Ta2WMoAs4 [Amm2] by r2SCAN meta-GGA -> density 11.67 g/cm³, mean distance to the nearest neighbour 2.576 Å, lattice constant a 3.378 Å, lattice constant b 6.773 Å, lattice constant c 11.71 Å, mean distance from the As site to its 6 nearest neighbours 2.584 Å
CdSnSe$_2$ [P6$_3$mc, No. 186] by r2SCAN+rVV10 -> density 5.541 g/cm³, mean distance to the nearest neighbour 2.690 Å, lattice constant a 4.154 Å, lattice constant c 15.61 Å, mean distance from the Cd site to its 4 nearest neighbours 2.641 Å
CuAgScSi [F$\bar{4}$3m, No. 216] by r2SCAN meta-GGA -> density 6.531 g/cm³, mean distance to the nearest neighbour 2.723 Å, lattice constant a 6.288 Å, mean distance from the Si site to its 8 nearest neighbours 2.723 Å
LiRbSeO$_4$ [F$\bar{4}$3m, No. 216] by HSE06 hybrid DFT -> density 2.952 g/cm³, mean distance to the nearest neighbour 1.915 Å, lattice constant a 8.091 Å, mean distance from the Rb site to its 16 nearest neighbours 3.409 Å